Computed values

1. the gas-phase dissociation MnH(CO)3⁻ → Mn(CO)3 + H⁻: ωB97M-V//ωB97X-D3(BJ) (remark: not checked against measurements; spin-contaminated) dissociation energy at 0 K 3.29 eV
2. breakup of the free negative ion GeH3(OH)⁻ into GeH2(OH)⁻ and H fragments: ωB97M-V//ωB97X-D3(BJ) (remark: not checked against measurements; the ion is at best metastable) dissociation energy at 0 K 1.04 eV
3. gas-phase dissociation LaMeCl2⁻ → LaMeCl + Cl⁻: ωB97M-V//ωB97X-D3(BJ) (remark: not checked against measurements) dissociation energy at 0 K 2.87 eV
4. gas-phase O-loss channel [CrOF]⁺ → [CrF]⁺ + O: ωB97M-V//ωB97X-D3(BJ) (remark: not checked against measurements; unsure, as CCSD(T) disagrees) dissociation energy at 0 K 3.43 eV
5. gas-phase dissociation Nb(NtBu)F⁻ → Nb(NtBu) + F⁻: ωB97M-V//ωB97X-D3(BJ) (remark: not checked against measurements; a ground state's spin is unsure) dissociation energy at 0 K 3.91 eV
6. gas-phase dissociation PHEt⁺ (rearranged) → PEt⁺ + H: ωB97M-V//ωB97X-D3(BJ) (remark: not checked against measurements) dissociation energy at 0 K 3.41 eV
7. gas-phase dissociation ZrCpMe⁺ → ZrCp + CH3⁺: ωB97M-V//ωB97X-D3(BJ) (remark: not checked against measurements; a ground state's spin is unsure) dissociation energy at 0 K 7.13 eV
8. anion dissociation (AsO2I⁻ → AsO2 + I⁻, gas phase): ωB97M-V//ωB97X-D3(BJ) (remark: not checked against measurements) dissociation energy at 0 K 1.59 eV
9. gas-phase dissociation MoO2Cl(NEtMe)⁺ → MoOCl(NEtMe) + O⁺: ωB97M-V//ωB97X-D3(BJ) (remark: not checked against measurements; a ground state's spin is unsure; the ion is at best metastable) dissociation energy at 0 K 11.13 eV
10. dissociation of gas-phase TeH⁺ into Te⁺ and H: ωB97M-V//ωB97X-D3(BJ) (remark: not checked against measurements) dissociation energy at 0 K 2.66 eV
11. the gas-phase dissociation NbOBr3⁻ → NbBr3 + O⁻: ωB97M-V//ωB97X-D3(BJ) (remark: not checked against measurements; unsure, as CCSD(T) disagrees) dissociation energy at 0 K 8.35 eV
12. gas-phase dissociation SnH3Ph⁻ → SnH2Ph + H⁻: ωB97M-V//ωB97X-D3(BJ) (remark: not checked against measurements; the ion is at best metastable) dissociation energy at 0 K 2.11 eV
13. gas-phase dissociation Mo(NtBu)2Cl2⁺ → Mo(NtBu)2Cl⁺ + Cl: ωB97M-V//ωB97X-D3(BJ) (remark: not checked against measurements) dissociation energy at 0 K 3.28 eV
14. gas-phase dissociation GeMe2(NH2)⁺ → GeMe(NH2) + CH3⁺: ωB97M-V//ωB97X-D3(BJ) (remark: not checked against measurements) dissociation energy at 0 K 5.25 eV
15. breakup of the free negative ion BrCN⁻ into CN⁻ and Br fragments, parent molecule: cyanogen bromide: ωB97M-V//ωB97X-D3(BJ) (remark: not checked against measurements) dissociation energy at 0 K 1.14 eV
16. the gas-phase dissociation SiMe3(tBu)⁺ → SiMe2(tBu) + CH3⁺: ωB97M-V//ωB97X-D3(BJ) (remark: not checked against measurements) dissociation energy at 0 K 5.52 eV
17. gas-phase Cl-loss channel [SCl3]⁺ → [SCl2]⁺ + Cl: ωB97M-V//ωB97X-D3(BJ) (remark: not checked against measurements) dissociation energy at 0 K 2.23 eV
18. gas-phase dissociation HfMe3⁻ → HfMe2⁻ + CH3: ωB97M-V//ωB97X-D3(BJ) (remark: not checked against measurements) dissociation energy at 0 K 3.16 eV
19. gas-phase dissociation AlCl2(OMe)⁻ → AlCl2⁻ + OCH3: ωB97M-V//ωB97X-D3(BJ) (remark: not checked against measurements) dissociation energy at 0 K 3.22 eV
20. gas-phase dissociation Rh(O2CH)⁺ → Rh + O2CH⁺ (rearranged): ωB97M-V//ωB97X-D3(BJ) (remark: not checked against measurements; a ground state's spin is unsure; an atom's spin-orbit lowering may be too small) dissociation energy at 0 K 3.02 eV
21. gas-phase dissociation ZnH(NHtBu)⁻ → ZnH + NHtBu⁻: ωB97M-V//ωB97X-D3(BJ) (remark: not checked against measurements; the ion is at best metastable) dissociation energy at 0 K 2.30 eV
22. the gas-phase dissociation Fe(CO)3(OH2)⁺ → Fe(CO)3⁺ + H2O: ωB97M-V//ωB97X-D3(BJ) (remark: not checked against measurements; a ground state's spin is unsure) dissociation energy at 0 K 1.30 eV
23. gas-phase H-loss channel [BH(NH2)2]⁺ → [B(NH2)2]⁺ + H: ωB97M-V//ωB97X-D3(BJ) (remark: not checked against measurements) dissociation energy at 0 K 0.93 eV
24. dissociation of gaseous SiH2F⁺ into SiHF and H⁺: ωB97M-V//ωB97X-D3(BJ) (remark: not checked against measurements) dissociation energy at 0 K 7.82 eV